DFT results

GGA-PBE gives Si3CGe2 [P3m1] a calculated band gap of 0.0 eV.